Computed values

According to DFT-PBE, RuCoCuAl3 (space group Amm2) has a d<sub>max</sub> from Cu to its first coordination shell of 3.006 Å. According to MACE-MPA-0 (machine-learned potential), BaSrHfTiO<sub>6</sub> (space group Pmmm) (uniaxial strain ∥ [001]: -0.75%) has an E<sub>strain</sub> of 0.614 meV per atom and an axial stress under uniaxial loading (tensile positive) of -1.942 GPa. At the DFT-PBE level, Ni<sub>3</sub>CdGe<sub>4</sub>Se<sub>8</sub> (space group Pm) shows an enthalpy of formation of -0.15 eV/atom. According to DFT-PBE, Sn3SiO8 (space group Cmmm) (+1% uniaxial strain along [001]) has a m<sub>e</sub>* of 0.19 mₑ. At the HSE03 level, a two-dimensional structure of GeSSe (lattice parameters set to PtSSe values) (remark: doubtful) shows a valence band maximum below the vacuum level of 6.77 eV. According to DFT-PBEsol, NaTlSb<sub>2</sub>Te<sub>4</sub> (space group C2/m) has an enthalpy of formation of -0.32 eV/atom. According to DFT-PBEsol, KRbY<sub>2</sub>Cd<sub>2</sub>As<sub>4</sub> (space group Cm) has a cell parameter a of 14.97 Å, a b lattice parameter of 4.127 Å, a lattice parameter c of 8.536 Å, a mass density of 5.207 g/cm3, a mean nearest-neighbour distance of 2.865 Å and a lattice parameter β (conventional cell) of 90.08 °. At the DFT-PBE level, AuCu3Sn4 (space group P2/m) (at 4.5 GPa) shows a cell parameter a of 5.136 Å, a b lattice parameter of 4.181 Å, a lattice parameter c of 7.250 Å, a mass density of 9.198 g/cm3, a mean nearest-neighbour distance of 2.617 Å and a minimum distance from Sn to its nearest neighbors of 2.637 Å. According to DFT-r2SCAN, RbWN<sub>2</sub>F (space group P4/mmm) has an electronic DOS in a window of about ±0.2 eV centered on the Fermi energy of 0.317 states/eV per atom. At the DFT-PBE level, vacancy-ordered double perovskite Cs<sub>2</sub>MoCl<sub>6</sub> shows a bulk modulus B of 9 GPa. According to DFT-PBEsol, Pd<sub>3</sub>Co<sub>3</sub>GeSi<sub>2</sub> (space group P-6) (AFM stacking of FM (0001) layers) (remark: doubtful: it includes the strain energy of another functional's geometry) has a ΔE vs. the FM-initialized calculation of 15.47 meV per Co atom. According to DFT-PBE, InSn (space group Cmme) has a lowest zone-centre optic mode frequency (negative when imaginary) of 16.37 1/cm. According to PET-OMat-S (machine-learned potential), delta-MoN (space group P6<sub>3</sub>mc) has an enthalpy of formation of -0.49 eV/atom. In the lab, MoN (phase not stated) shows a formation enthalpy of -70 kJ/mol. According to DFT-r2SCAN, NaLaZr<sub>2</sub>O<sub>6</sub> (space group Pmm2) (under 3 GPa pressure) has a computed band-gap energy of 3.99 eV. According to DFT-PBEsol, MnCo<sub>7</sub> (space group P4/mmm) ((001) biaxial strain, ε = +1%) has a volume per atom of 10.8 Å³/atom. At the DFT-PBE level, Sr<sub>2</sub>CaMoO<sub>6</sub> (space group Fm-3m) (under 4.5 GPa pressure) shows a cell parameter a of 8.226 Å, a mass density of 4.860 g/cm3, a mean nearest-neighbour distance of 2.139 Å, a minimum distance from O to its nearest neighbors of 1.910 Å, a d<sub>max</sub> from O to its first coordination shell of 1.910 Å and a ΔV/V<sub>0</sub> of -3.520 %. At the DFT-r2SCAN level, YScIn<sub>2</sub>N<sub>4</sub> (space group Cm) (applied [001]–[010] shear of +3%) (remark: doubtful) shows a directionally averaged hole effective mass (harmonic mean) of 0.575 mₑ. At the MACE-MPA-0 (machine-learned potential) level, GdY<sub>2</sub>N<sub>3</sub> (space group P-3m1) shows a volume per atom of 15.1 Å³/atom. According to DFT-PBE, Fe4Co3Ni (space group P4/mmm) (P4/mmm order with 50% unlike pairs) has a volume per atom of 11.5 Å³/atom. According to MACE-MPA-0 (machine-learned potential), Pt<sub>2</sub>PdNiSi<sub>4</sub> (space group Pm) (remark: without LO-TO splitting) has a highest-frequency Γ mode without LO–TO splitting of 392 1/cm. At the DFT-PBE level, IrCoAl<sub>2</sub> (space group P2<sub>1</sub>) shows an enthalpy of formation of -0.62 eV/atom. According to DFT-PBE, MnHg<sub>2</sub>Ga<sub>2</sub> (space group Fmmm) ((001) biaxial strain, ε = -1.2%) (remark: not the ground state) has an electronic DOS in a window of about ±0.2 eV centered on the Fermi energy of 0.467 states/eV per atom, a DOS spin polarization near E<sub>F</sub> of -67.21 % and a largest local spin magnetic moment μ<sub>spin</sub> of 1.567 Bohr magnetons. According to DFT-r2SCAN, Ba<sub>2</sub>ZnN<sub>2</sub> (space group I4/mmm) (-3% equibiaxial strain in (100), other strain components zero) has a m<sub>e</sub>* of 0.64 mₑ. According to DFT (LDA), ordered Mg<sub>0.5</sub>Zn<sub>0.5</sub>Se (space group R-3m) (remark: doubtful: the cell is unstable against strain in DFT) has a bulk modulus B of 77 GPa.